First-principles data

At the HSE06@PBE level, AlBN$_2$ [P$\bar{6}$m2, #187] (at 4 GPa) shows a calculated bandgap energy of 3.4 eV.